Simulation summary

HfZrPb₂O₆ (P4/mmm, No. 123), at the lattice parameters of Pb₂ZrTiO₆; DFT (PBE); me*: 0.25 m_0
TiZrBa₂O₆ (P4mm, No. 99), +2% biaxial strain in (001), no Poisson relaxation; DFT (PBE); me*: 0.69 m_0
Zr₃HfO₈ (P4̄2m, No. 111), biaxial ε∥ = -3%, (110) plane; RPBE (remark: doubtful); me*: 1.36 m_0
Li₃NaH₄ (Pmmm, No. 47), +1.5% biaxial strain in (100), no Poisson relaxation; DFT (PBEsol); me*: 0.36 m_0
ZrTiPtSe6 (R3), on the lattice of ZrSnPtSe6; rev-vdW-DF2 (remark: doubtful: the gap is so narrow that the bands may be inverted); me*: 2.16 m_0
Ti₃SrBa₂O₉ (Amm2, No. 38); DFT (PBEsol); me*: 0.64 m_0
AuAgF₄ (I4/mcm, No. 140), at the lattice parameters of NaAuF₄; PBE+D3(BJ); me*: 1.33 m_0
Zr₃Hf₂O₁₀ (R3̄m, No. 166); RPBE; me*: 0.89 m_0
orthorhombic MgSiN₂ (Pna2₁, No. 33), uniaxial ε_[100] = +2%, ε⊥ = 0; DFT (PBE); me*: 0.34 m_0
TaNbO5 (P2/m), +2.25% biaxial strain in the (001) plane, other dimensions held; DFT (PBEsol); me*: 1.14 m_0
NbBiSr₂O₆ (Amm2, No. 38); DFT (PBE); me*: 1.36 m_0
Al₂InScN₄ (P3m1, No. 156), biaxial ε∥ = -1.5%, (112̄0) plane; rSCAN; me*: 0.31 m_0